DFT results

monoclinic Au6Si2O7 in C2/m
functional: r2SCAN+rVV10
remark: doubtful: it includes the strain energy of another functional's geometry
formation enthalpy: -0.96 eV per atom

hexagonal CaFe5 in P6/mmm
functional: PET-OMat-S (machine-learned potential)
formation enthalpy: 0.16 eV per atom

rhombohedral Mo3Rh2Cu3 in R32
functional: r2SCAN+rVV10
formation enthalpy: 0.17 eV per atom

tetragonal TaCo4Al3 in P4/mmm
functional: DFT-PBEsol
formation enthalpy: -0.53 eV per atom

NbNi2 in Immm
functional: DFT-PBEsol
formation enthalpy: -0.26 eV per atom

rhombohedral CdHg2Zn2Se5 in R3m
functional: DFT-r2SCAN
formation enthalpy: -0.56 eV per atom

CsNa2TaSe3O in Cm
functional: DFT-HSE06
formation enthalpy: -1.49 eV per atom

BaSrLi2S2F2 in P4mm
functional: DFT-r2SCAN
formation enthalpy: -2.79 eV per atom

tetragonal Hf5P4 in I4/m
functional: BEEF-vdW
formation enthalpy: -0.95 eV per atom

cubic VAl12 in Im-3
functional: PET-OMat-S (machine-learned potential)
formation enthalpy: -0.09 eV per atom

orthorhombic Ru2CoAgAl6 in Amm2
functional: DFT (LDA)
remark: doubtful: it includes the strain energy of another functional's geometry
formation enthalpy: -0.46 eV per atom

orthorhombic W3BC3 in Imm2
functional: PET-OMat-S (machine-learned potential)
formation enthalpy: 0.79 eV per atom

LiYbSn in P-6m2
functional: DFT-PBEsol
formation enthalpy: -0.62 eV per atom

orthorhombic Mn3FeCo2Ni6 in Pmm2
functional: DFT-HSE06
remark: doubtful: it includes the strain energy of another functional's geometry
formation enthalpy: -0.09 eV per atom

rhombohedral GdKSe2 in R-3m
functional: DFT-PBEsol
formation enthalpy: -1.76 eV per atom

TiNb3C4 in Pmm2
functional: DFT (LDA)
remark: doubtful: it includes the strain energy of another functional's geometry
formation enthalpy: -0.27 eV per atom

PdPtNiGa in P4/nmm
functional: DFT (LDA)
remark: doubtful: it includes the strain energy of another functional's geometry
formation enthalpy: -0.44 eV per atom

MgCrF6 in R-3
functional: OFR2
remark: doubtful: it includes the strain energy of another functional's geometry
formation enthalpy: -2.86 eV per atom

orthorhombic RuPd4NiSi3 in Amm2
functional: DFT-PBEsol
formation enthalpy: -0.63 eV per atom

tetragonal MnIr2Al3 in P4/mmm
functional: DFT-PBEsol
formation enthalpy: -0.70 eV per atom

tetragonal NaCaIrH6 in P4/nmm
functional: DFT-PBEsol
formation enthalpy: -0.59 eV per atom

hexagonal KTaO2 in P63/mmc
functional: DFT-r2SCAN
formation enthalpy: -2.31 eV per atom

monoclinic Pd4Ag3Sn2 in C2/m
functional: DFT-r2SCAN
remark: doubtful: it includes the strain energy of another functional's geometry
formation enthalpy: -0.30 eV per atom

trigonal CsMnFeCl6 in P312
functional: MACE-MPA-0 (machine-learned potential)
remark: not the ground state
formation enthalpy: -1.30 eV per atom